Task: estimate the r2SCAN meta-GGA result for the (110) face of CaO (calcia) (6.8 Å film).
Answer: electron affinity 1.13 eV
In the lab, CaO (Fm-3m) shows an electron affinity of 1 eV.

Q: What does DFT-LDA give for the (11-20) face of CuPt-ordered In2SbAs (6.7 Å film)?
A: The electron affinity is 4.75 eV.